Relaxed structures from a DFT study of these cases:
- N on Si's site with added H near the interface of SiO2 on Si(001) (model 2)
- N on Si's site near the interface of SiO2 on Si(001) (model 2)

They can include metastable forms and reference structures, such as a clean host or a free molecule. Learned potentials proposed many of the starting structures, and made any amorphous part.

A periodic cell (H7NO84Si166, charge -1, net moment 1 μB), relaxed in r2SCAN:
258
Lattice="12.1738 0 0 0 12.1738 0 0.0833 -0.0539 29.9199" pbc="T T T"
H 12.057 8.164 0.061
Si 9.021 6.926 0.225
Si 6.996 10.731 0.562
Si 4.071 5.227 0.678
O 7.803 7.906 0.679
Si 0.896 0.395 0.839
O 8.549 5.536 0.908
H 3.486 1.214 1.105
Si 10.024 2.992 1.1
O 3.813 6.775 1.071
Si 11.115 7.736 1.11
Si 4.874 1.73 1.237
Si 12.161 4.083 1.236
O 2.005 11.409 1.167
Si 10.87 11.624 1.279
O 2.946 9.085 1.891
Si 7.272 8.822 1.958
Si 8.686 4.571 2.233
Si 6.095 0.019 2.25
Si 1.093 2.319 2.315
Si 4.695 3.735 2.38
Si 3.498 7.634 2.429
Si 9.86 1.131 2.49
Si 12.017 6.054 2.479
Si 10.95 9.634 2.488
Si 2.469 10.543 2.479
Si 6.694 4.257 3.543
Si 5.542 7.986 3.52
Si 8.98 9.169 3.633
Si 7.869 0.654 3.673
Si 2.918 2.985 3.698
Si 1.759 6.659 3.724
Si 4.302 11.459 3.67
Si 10.216 5.449 3.813
Si 11.592 1.788 3.876
Si 0.598 10.194 3.853
Si 6.076 6.109 4.896
Si 3.634 1.15 5.009
Si 7.219 2.476 5.029
Si 9.594 7.333 5.05
Si 8.44 10.971 5.033
Si 10.898 3.635 5.137
Si 2.348 4.818 5.069
Si 4.876 9.655 5.072
Si 12.176 12.087 5.138
Si 1.187 8.405 5.202
Si 4.252 5.468 6.328
Si 1.852 0.528 6.433
Si 5.384 1.869 6.437
Si 9.053 3.019 6.427
Si 7.801 6.695 6.4
Si 11.459 7.861 6.441
Si 6.651 10.354 6.427
Si 10.294 11.506 6.413
Si 0.54 4.232 6.462
Si 3.047 9.002 6.509
Si 9.686 1.166 7.747
Si 6.041 0.021 7.756
Si 1.181 2.369 7.752
Si 4.723 3.711 7.838
Si 8.422 4.859 7.758
Si 12.073 6.044 7.798
Si 7.234 8.519 7.777
Si 10.92 9.697 7.795
Si 2.457 10.893 7.801
Si 3.589 7.135 7.88
Si 7.883 0.578 9.111
Si 11.537 1.714 9.092
Si 6.625 4.268 9.149
Si 10.256 5.422 9.131
Si 9.083 9.101 9.13
Si 0.639 10.209 9.135
Si 4.231 11.661 9.146
Si 2.765 3.281 9.215
Si 1.74 6.319 9.229
Si 5.424 7.92 9.158
N 1.824 4.654 9.999
Si 10.915 3.557 10.418
Si 3.591 1.368 10.485
Si 7.272 2.4 10.458
Si 6.198 6.158 10.501
Si 9.775 7.312 10.484
Si 1.293 8.354 10.499
Si 4.859 9.808 10.487
Si 8.526 10.946 10.482
Si 0.038 12.071 10.495
H 3.377 5.192 11.181
Si 0.734 4.284 11.412
Si 9.115 2.957 11.8
Si 11.592 7.944 11.844
Si 6.705 10.381 11.839
Si 1.866 0.559 11.861
Si 5.47 1.824 11.86
Si 7.993 6.761 11.87
Si 3.069 9.164 11.859
Si 10.375 11.499 11.856
Si 4.536 5.579 11.999
Si 1.324 2.546 12.97
Si 0.098 6.024 12.961
Si 8.564 4.833 13.088
Si 6.054 -0.022 13.247
Si 9.752 1.15 13.185
Si 5.021 3.666 13.236
Si 3.792 7.408 13.217
Si 7.402 8.633 13.221
Si 11.019 9.729 13.303
Si 2.458 10.94 13.318
Si 11.674 1.879 14.346
Si 1.86 6.741 14.33
Si 3.12 3.068 14.441
Si 10.403 5.431 14.367
Si 7.91 0.536 14.579
Si 6.842 4.266 14.57
Si 5.606 8.016 14.569
Si 9.191 9.187 14.694
Si 0.639 10.362 14.737
Si 4.294 11.512 14.731
Si 11.031 3.626 15.736
Si 2.591 4.993 15.659
Si 6.44 6.218 15.815
Si 9.498 7.115 15.811
Si 0.044 0.203 15.93
Si 3.695 1.313 15.911
Si 7.464 2.438 15.878
Si 1.198 8.351 15.927
Si 4.907 9.614 16.145
Si 8.543 11.01 16.141
O 7.98 6.636 16.406
Si 0.665 4.498 16.921
Si 4.275 6.046 17.002
Si 11.546 7.293 17.1
Si 10.182 0.308 17.196
Si 5.589 1.997 17.177
Si 9.425 2.63 17.168
Si 1.837 0.936 17.308
Si 3.247 8.228 17.267
O 12.186 5.865 17.59
Si 6.802 9.998 17.551
O 5.34 3.349 18.05
H 2.193 11.968 18.191
O 5.979 0.862 18.267
Si 1.495 3.016 18.487
O 11.375 8.089 18.503
O 9.217 3.415 18.629
Si 4.296 4.419 18.672
O 2.995 8.506 18.879
O 2.921 3.623 19.03
Si 6.045 11.622 19.03
O 9.951 10.181 19.142
Si 7.322 8.419 19.348
O 8.874 7.866 19.414
Si 10.543 11.674 19.352
O 6.295 7.147 19.497
Si 10.285 8.66 19.522
O 4.564 11.332 19.64
O 0.502 2.942 19.773
O 12.104 11.686 19.843
O 4.92 4.945 20.072
Si 8.948 3.243 20.22
O 7.076 11.74 20.283
O 7.929 2.014 20.45
Si 2.946 8.31 20.485
O 9.684 0.104 20.594
Si 5.413 6.373 20.636
H 7.11 9.225 20.574
O 2.361 0.029 20.809
O 1.46 7.866 20.947
Si 8.166 0.511 20.995
O 10.343 2.909 20.963
O 8.274 4.52 20.967
O 4.098 7.268 20.979
O 11.01 8.678 20.959
Si 3.671 11.249 20.977
Si 11.93 2.766 21.185
O 3.222 9.722 21.206
Si 0.78 12.11 21.167
Si 12.21 7.904 21.72
O 0.198 1.322 21.757
O 11.697 6.377 21.82
O 6.333 6.002 21.928
O 4.561 11.675 22.25
O 0.164 3.862 22.285
Si 7.359 4.789 22.293
O 0.657 10.989 22.299
H 8.024 0.417 22.451
O 6.601 3.412 22.727
Si 12.013 5.285 22.955
O 0.132 8.633 23.175
O 8.254 5.21 23.584
Si 12.225 10.209 23.559
O 4.973 1.567 23.724
O 1.145 5.799 23.734
Si 4.6 0.002 23.778
O 10.708 10.738 23.788
O 10.818 5.271 24.026
Si 6.118 2.638 24.07
O 3.143 11.927 24.441
Si 9.423 4.774 24.624
O 5.708 11.404 24.65
O 9.547 3.161 24.748
O 7.329 1.843 24.812
O 8.198 10.626 24.771
O 0.96 10.501 24.874
O 3.23 5.203 25.015
O 5.596 6.346 24.954
O 6.306 8.875 24.959
Si 9.72 11.081 25.026
O 5.487 3.736 25.062
O 9.658 0.523 25.236
Si 1.647 5.394 25.2
Si 8.823 1.899 25.448
Si 6.721 10.384 25.363
Si 4.739 5.084 25.496
Si 2.38 10.982 25.502
O 0.97 3.963 25.605
Si 6.03 7.593 25.886
O 3.301 9.707 25.884
O 9.187 5.449 26.081
O 1.277 6.602 26.218
O 10.298 10.159 26.219
O 2.9 2.464 26.592
O 7.361 7.234 26.727
O 0.439 1.545 26.825
Si 1.357 2.906 26.782
O 4.833 7.895 26.929
O 2.136 11.749 26.901
O 8.736 2.205 27.029
O 6.671 10.524 26.993
O 4.724 5.14 27.112
H 3.601 2.649 27.227
Si 8.259 6.012 27.285
Si 3.716 8.994 27.289
O 12.003 8.491 27.5
Si 1.078 7.422 27.605
Si 11.107 9.861 27.577
Si 0.882 0.221 27.686
O 7.287 4.8 27.77
O 11.984 11.198 27.849
O 2.409 8.298 27.935
O 5.41 2.905 28.101
O 1.087 3.699 28.146
Si 5.752 4.497 28.167
O 5.496 0.285 28.262
O 4.407 10.048 28.316
Si 5.826 10.858 28.371
O 9.251 0.131 28.505
Si 8.851 1.701 28.547
O 9.127 6.586 28.529
O 0.905 6.277 28.753
O 9.977 9.773 28.758
Si 5.841 1.657 29.063
O 1.241 0.727 29.184
O 7.435 1.812 29.314
Si 1.278 4.777 29.316
O 9.86 2.628 29.4
O 5.458 5.124 29.616
Si 9.363 11.073 29.598
O 2.856 4.695 29.743

A periodic cell (H7NO84Si166, charge -1, net moment 1 μB), relaxed in r2SCAN:
258
Lattice="12.1738 0 0 0 12.1738 0 0.0833 -0.0539 29.9199" pbc="T T T"
H 0.005 8.202 0.092
Si 9.12 6.969 0.225
Si 7.039 10.75 0.546
Si 4.121 5.25 0.691
O 7.908 7.956 0.68
Si 0.954 0.405 0.842
O 8.661 5.589 0.936
H 3.55 1.231 1.122
Si 10.099 3.017 1.106
O 3.865 6.8 1.077
Si 11.215 7.775 1.125
Si 4.933 1.767 1.235
Si 0.059 4.103 1.245
O 2.048 11.413 1.188
Si 10.928 11.647 1.282
O 3.002 9.103 1.919
Si 7.37 8.861 1.964
Si 6.175 0.063 2.224
Si 8.787 4.602 2.243
Si 1.167 2.334 2.319
Si 4.758 3.76 2.394
Si 3.569 7.654 2.442
Si 9.959 1.164 2.507
Si 12.095 6.075 2.49
Si 11.033 9.673 2.513
Si 2.531 10.563 2.503
Si 6.789 4.266 3.52
Si 5.637 8.012 3.492
Si 7.966 0.653 3.647
Si 4.38 11.518 3.629
Si 2.982 3.002 3.717
Si 1.831 6.678 3.74
Si 9.08 9.162 3.665
Si 10.317 5.46 3.85
Si 11.689 1.817 3.908
Si 0.668 10.227 3.909
Si 6.206 6.135 4.85
Si 3.698 1.164 5.025
Si 7.345 2.477 4.993
Si 5.001 9.735 4.995
Si 8.548 10.989 5.032
Si 2.424 4.842 5.088
Si 9.759 7.337 5.12
Si 11.027 3.666 5.19
Si 1.258 8.411 5.231
Si 0.106 12.142 5.207
Si 4.386 5.475 6.249
Si 5.521 1.836 6.364
Si 9.157 3.015 6.428
Si 7.906 6.706 6.391
Si 3.171 9.132 6.372
Si 6.749 10.371 6.406
Si 10.387 11.513 6.443
Si 1.942 0.613 6.545
Si 0.658 4.27 6.555
Si 11.629 7.777 6.601
Si 3.856 7.305 7.625
Si 6.12 0.013 7.746
Si 4.929 3.687 7.703
Si 8.516 4.86 7.733
Si 9.778 1.179 7.782
Si 7.33 8.539 7.756
Si 10.996 9.681 7.815
Si 2.506 10.889 7.814
Si 1.334 2.496 7.934
Si 0.099 5.965 8.07
H 2.631 6.902 8.379
Si 7.941 0.577 9.121
Si 6.725 4.252 9.103
Si 5.518 7.953 9.123
Si 9.14 9.104 9.133
Si 4.295 11.626 9.13
Si 11.614 1.746 9.165
Si 10.28 5.407 9.16
Si 0.69 10.142 9.171
Si 3.188 3.32 9.262
Si 1.521 5.796 10.089
N 3.067 4.868 10.194
Si 6.129 6.108 10.434
Si 3.644 1.294 10.486
Si 7.242 2.372 10.459
Si 10.806 3.54 10.484
Si 9.717 7.285 10.497
Si 4.844 9.775 10.485
Si 8.521 10.926 10.492
Si 0.047 12.033 10.509
Si 1.239 8.256 10.595
Si 4.197 5.367 11.509
Si 0.377 4.422 11.732
Si 9.022 2.926 11.842
Si 6.677 10.348 11.837
Si 1.837 0.601 11.85
Si 5.459 1.76 11.873
Si 7.896 6.722 11.854
Si 11.478 7.947 11.916
Si 3.012 9.157 11.854
Si 10.348 11.5 11.87
Si 1.205 2.552 13.013
Si 3.606 7.209 12.991
Si 4.83 3.67 13.076
Si 8.442 4.813 13.097
Si 9.676 1.125 13.209
Si 11.954 6.095 13.228
Si 7.3 8.575 13.212
Si 10.918 9.735 13.344
Si 2.396 10.952 13.311
Si 6.014 12.1 13.259
Si 1.739 6.717 14.334
Si 11.578 1.853 14.383
Si 3.026 3.055 14.423
Si 5.429 7.87 14.421
Si 6.651 4.277 14.484
Si 10.147 5.415 14.541
Si 7.838 0.502 14.598
Si 9.074 9.149 14.71
Si 0.568 10.361 14.742
Si 4.227 11.482 14.723
Si 2.487 4.971 15.659
Si 7.339 2.448 15.812
Si 10.913 3.588 15.788
Si 6.276 6.191 15.805
Si 3.612 1.293 15.891
Si 9.31 7.11 15.908
Si 1.127 8.35 15.934
Si 12.12 0.183 15.958
Si 4.803 9.515 16.042
Si 8.441 10.968 16.151
O 7.761 6.675 16.469
Si 0.558 4.49 16.933
Si 4.157 6.017 17.009
Si 5.503 1.984 17.145
Si 11.443 7.301 17.099
Si 10.068 0.267 17.213
Si 9.287 2.584 17.171
Si 1.755 0.936 17.3
Si 3.164 8.211 17.262
Si 6.689 9.916 17.494
O 12.085 5.87 17.581
O 5.246 3.304 18.067
O 5.959 0.82 18.179
H 2.126 11.98 18.191
Si 1.41 3.01 18.491
O 11.323 8.115 18.5
O 9.082 3.347 18.641
Si 4.217 4.392 18.683
O 2.975 8.539 18.873
O 2.832 3.616 19.044
Si 5.973 11.586 18.955
O 9.865 10.168 19.189
Si 7.257 8.376 19.311
O 8.816 7.838 19.387
Si 10.463 11.66 19.376
O 6.243 7.098 19.482
Si 10.22 8.643 19.531
O 4.495 11.371 19.599
O 0.42 2.908 19.776
O 12.03 11.671 19.848
O 4.847 4.923 20.079
Si 8.858 3.203 20.242
O 7.045 11.691 20.175
O 7.836 1.985 20.519
Si 2.921 8.333 20.478
H 7.043 9.193 20.53
O 9.616 0.101 20.62
Si 5.356 6.351 20.633
O 2.3 0.03 20.789
O 1.423 7.914 20.928
Si 8.074 0.455 20.984
O 10.269 2.89 20.965
O 8.21 4.505 20.966
O 4.051 7.265 20.968
O 10.944 8.634 20.969
Si 3.63 11.276 20.953
Si 11.855 2.74 21.192
O 3.226 9.738 21.204
Si 0.723 12.095 21.162
Si 12.18 7.898 21.711
O 0.126 1.295 21.765
O 11.72 6.355 21.803
O 6.277 5.991 21.93
O 4.535 11.74 22.203
O 0.107 3.832 22.29
Si 7.323 4.798 22.305
O 0.64 10.963 22.286
H 7.872 0.285 22.426
O 6.586 3.424 22.773
Si 12.011 5.269 22.95
O 0.1 8.617 23.172
O 8.248 5.246 23.568
Si 12.219 10.194 23.558
O 1.159 5.759 23.721
Si 4.594 0.01 23.75
O 4.967 1.575 23.754
O 10.713 10.745 23.798
O 10.816 5.296 24.021
Si 6.111 2.642 24.111
O 3.141 11.914 24.412
Si 9.415 4.802 24.61
O 5.711 11.383 24.585
O 9.526 3.186 24.725
O 8.211 10.648 24.768
O 7.324 1.846 24.852
O 0.972 10.476 24.863
O 3.248 5.241 25.04
O 5.637 6.347 24.981
O 6.337 8.876 24.954
Si 9.73 11.102 25.033
O 5.48 3.738 25.105
O 9.669 0.546 25.23
Si 1.658 5.4 25.201
Si 6.728 10.396 25.338
Si 8.834 1.921 25.452
Si 4.755 5.102 25.526
Si 2.391 10.972 25.484
O 0.996 3.968 25.622
Si 6.065 7.607 25.899
O 3.326 9.707 25.869
O 9.196 5.476 26.07
O 1.268 6.621 26.198
O 10.308 10.19 26.235
O 2.937 2.46 26.583
O 0.474 1.555 26.841
Si 1.399 2.91 26.791
O 7.395 7.268 26.752
O 4.865 7.917 26.936
O 2.157 11.747 26.879
O 8.792 2.237 27.033
O 6.665 10.56 26.964
O 4.748 5.171 27.142
H 3.647 2.658 27.204
Si 8.298 6.043 27.295
Si 3.739 9.01 27.282
O 12.019 8.504 27.5
Si 1.095 7.434 27.594
Si 11.131 9.879 27.583
Si 0.923 0.225 27.688
O 7.325 4.832 27.782
O 2.429 8.308 27.918
O 12.018 11.209 27.856
O 5.457 2.931 28.095
O 1.154 3.7 28.162
Si 5.792 4.523 28.18
O 5.519 0.313 28.267
O 4.421 10.075 28.307
Si 5.843 10.883 28.358
O 9.307 0.158 28.508
O 9.189 6.606 28.53
Si 8.903 1.726 28.55
O 0.939 6.284 28.74
O 10.014 9.793 28.775
Si 5.884 1.685 29.059
O 1.309 0.72 29.183
O 7.48 1.83 29.305
Si 1.332 4.794 29.319
O 9.91 2.649 29.411
O 5.513 5.137 29.638
Si 9.404 11.101 29.605
O 2.91 4.726 29.748

A periodic cell (H7NO84Si166), relaxed in r2SCAN:
258
Lattice="12.1738 0 0 0 12.1738 0 0.0833 -0.0539 29.9199" pbc="T T T"
H 12.131 8.213 0.079
Si 9.062 6.99 0.221
Si 7.006 10.788 0.547
O 7.844 7.991 0.638
Si 4.094 5.292 0.675
Si 0.92 0.447 0.824
O 8.583 5.642 0.98
H 3.512 1.275 1.127
Si 10.04 3.043 1.109
O 3.85 6.845 1.061
Si 11.161 7.802 1.111
Si 4.896 1.808 1.224
Si 0.007 4.132 1.229
O 2.027 11.459 1.151
Si 10.884 11.695 1.274
Si 7.297 8.878 1.929
O 2.977 9.146 1.913
Si 6.134 0.107 2.219
Si 1.121 2.372 2.309
Si 8.722 4.625 2.257
Si 4.723 3.803 2.381
Si 3.53 7.689 2.425
Si 9.895 1.195 2.518
Si 12.042 6.102 2.477
Si 10.986 9.712 2.485
Si 2.503 10.616 2.47
Si 5.579 8.025 3.517
Si 6.721 4.303 3.56
Si 9.004 9.234 3.605
Si 4.346 11.559 3.622
Si 7.89 0.71 3.674
Si 2.944 3.049 3.694
Si 1.785 6.712 3.714
Si 10.269 5.484 3.844
Si 11.639 1.852 3.893
Si 0.631 10.3 3.853
Si 6.109 6.147 4.928
Si 3.666 1.218 5.005
Si 7.255 2.524 5.05
Si 9.594 7.394 5.017
Si 4.941 9.77 4.997
Si 8.471 11.025 5.026
Si 2.377 4.876 5.071
Si 0.061 0.009 5.19
Si 10.973 3.683 5.189
Si 1.206 8.482 5.155
Si 5.418 1.892 6.442
Si 9.1 3.058 6.44
Si 4.264 5.507 6.35
Si 7.85 6.722 6.419
Si 11.448 7.961 6.373
Si 3.096 9.178 6.359
Si 6.69 10.381 6.421
Si 10.319 11.579 6.404
Si 1.912 0.68 6.501
Si 0.614 4.319 6.524
Si 12.069 6.182 7.74
Si 3.662 7.366 7.688
Si 6.084 0.033 7.758
Si 9.728 1.216 7.771
Si 8.51 4.888 7.785
Si 7.252 8.534 7.787
Si 10.909 9.764 7.773
Si 2.475 10.971 7.774
Si 1.291 2.529 7.923
Si 4.788 3.723 7.867
Si 1.729 6.955 8.946
Si 7.926 0.578 9.122
Si 11.58 1.8 9.12
Si 6.704 4.236 9.135
Si 5.428 7.888 9.139
Si 9.095 9.113 9.125
Si 0.591 10.407 9.091
Si 4.295 11.553 9.131
Si 10.346 5.474 9.158
Si 3.033 3.152 9.489
H 2.076 5.786 9.769
Si 12.2 -0.007 10.518
Si 3.71 1.152 10.545
Si 7.358 2.389 10.482
Si 11.132 3.651 10.462
Si 5.936 6.002 10.474
Si 9.669 7.29 10.489
Si 1.163 8.622 10.473
Si 4.857 9.726 10.499
Si 8.527 10.93 10.495
N 2.667 4.24 10.913
Si 1.005 4.143 11.693
Si 4.033 5.159 11.718
Si 9.242 2.962 11.796
Si 7.819 6.656 11.829
Si 11.535 7.888 11.824
Si 3.021 9.112 11.846
Si 6.7 10.315 11.841
Si 1.894 0.487 11.903
Si 5.555 1.726 11.891
Si 10.381 11.468 11.865
Si 0.092 5.98 12.991
Si 3.625 7.166 13.016
Si 8.529 4.786 13.066
Si 9.74 1.103 13.202
Si 1.3 2.355 13.172
Si 4.923 3.561 13.197
Si 7.342 8.533 13.203
Si 10.99 9.667 13.311
Si 6.061 12.058 13.278
Si 2.441 10.853 13.362
Si 10.365 5.373 14.36
Si 1.81 6.686 14.376
Si 5.482 7.835 14.42
Si 11.618 1.745 14.452
Si 3.118 2.945 14.543
Si 6.775 4.205 14.498
Si 7.898 0.468 14.593
Si 9.142 9.115 14.682
Si 0.601 10.285 14.773
Si 4.28 11.429 14.752
Si 10.986 3.563 15.749
Si 2.563 4.919 15.681
Si 7.41 2.393 15.836
Si 6.379 6.133 15.768
Si 9.457 7.052 15.805
Si 12.161 0.09 16.019
Si 3.686 1.192 16.003
Si 1.162 8.286 15.972
Si 4.854 9.462 16.061
Si 8.503 10.929 16.152
O 7.916 6.578 16.343
Si 0.627 4.422 16.937
Si 4.251 5.967 17.016
Si 11.496 7.216 17.123
Si 10.109 0.236 17.245
Si 5.594 1.926 17.201
Si 9.36 2.57 17.168
Si 3.217 8.15 17.28
Si 1.798 0.834 17.367
Si 6.741 9.88 17.509
O 12.14 5.787 17.602
O 5.337 3.258 18.102
O 6.108 0.784 18.228
H 2.138 11.868 18.254
Si 1.465 2.94 18.508
O 11.326 8.009 18.524
O 9.133 3.331 18.631
Si 4.282 4.338 18.691
O 3.01 8.48 18.883
O 2.901 3.545 19.017
Si 6.038 11.546 18.999
O 9.925 10.123 19.147
Si 7.275 8.338 19.336
O 8.833 7.812 19.435
Si 10.496 11.617 19.404
O 6.258 7.058 19.47
Si 10.247 8.603 19.544
O 4.539 11.377 19.606
O 0.484 2.904 19.799
O 12.065 11.65 19.864
O 4.866 4.888 20.096
Si 8.9 3.163 20.231
O 7.085 11.623 20.24
O 7.893 1.928 20.489
Si 2.953 8.303 20.495
H 7.023 9.151 20.547
Si 5.38 6.319 20.638
O 9.651 0.015 20.667
O 2.332 0.005 20.799
O 10.312 2.839 20.945
Si 8.117 0.416 21.017
O 8.246 4.457 20.963
O 4.081 7.234 20.985
O 1.454 7.903 20.955
O 10.984 8.645 20.973
Si 3.667 11.26 20.96
Si 11.895 2.723 21.203
O 3.274 9.717 21.192
Si 0.757 12.076 21.18
Si 12.203 7.892 21.727
O 0.173 1.282 21.779
O 11.721 6.353 21.799
O 6.317 5.968 21.92
O 4.557 11.721 22.22
O 0.106 3.827 22.301
Si 7.352 4.766 22.295
O 0.662 10.946 22.305
H 7.912 0.304 22.463
O 6.601 3.396 22.753
Si 12.01 5.27 22.951
O 0.106 8.608 23.191
O 8.258 5.224 23.564
Si 12.219 10.186 23.573
O 1.157 5.776 23.71
Si 4.59 0.012 23.763
O 4.959 1.578 23.755
O 10.711 10.741 23.8
O 10.82 5.302 24.028
Si 6.111 2.64 24.101
O 3.13 11.916 24.412
Si 9.423 4.796 24.614
O 5.7 11.401 24.62
O 9.54 3.181 24.727
O 7.323 1.85 24.849
O 8.201 10.66 24.774
O 0.961 10.477 24.884
O 3.241 5.245 25.019
O 5.625 6.366 24.967
O 6.329 8.892 24.969
Si 9.724 11.106 25.031
O 5.485 3.755 25.08
O 9.669 0.549 25.235
Si 1.655 5.42 25.191
Si 8.832 1.923 25.449
Si 6.723 10.409 25.355
Si 4.749 5.113 25.501
Si 2.381 10.983 25.492
O 0.98 3.996 25.619
Si 6.053 7.615 25.899
O 3.318 9.723 25.883
O 9.187 5.469 26.073
O 1.272 6.643 26.189
O 10.292 10.194 26.238
O 2.917 2.474 26.572
O 0.453 1.576 26.821
Si 1.381 2.929 26.779
O 7.381 7.265 26.752
O 4.854 7.921 26.941
O 2.141 11.767 26.884
O 8.775 2.252 27.028
O 6.661 10.572 26.985
O 4.731 5.18 27.117
H 3.629 2.676 27.189
Si 8.28 6.036 27.289
Si 3.728 9.013 27.29
O 12.008 8.523 27.501
Si 1.082 7.451 27.584
Si 11.118 9.895 27.583
Si 0.898 0.249 27.675
O 7.304 4.828 27.78
O 2.418 8.314 27.928
O 11.997 11.232 27.857
O 5.42 2.945 28.085
O 1.139 3.711 28.158
Si 5.764 4.535 28.163
O 5.477 0.323 28.271
O 4.409 10.073 28.322
Si 5.817 10.898 28.361
O 9.271 0.172 28.497
Si 8.866 1.741 28.543
O 9.16 6.591 28.539
O 0.904 6.3 28.728
O 10 9.812 28.779
Si 5.847 1.701 29.047
O 1.265 0.766 29.171
O 7.442 1.838 29.296
Si 1.297 4.814 29.306
O 9.861 2.664 29.419
O 5.477 5.161 29.616
Si 9.378 11.121 29.594
O 2.868 4.76 29.764
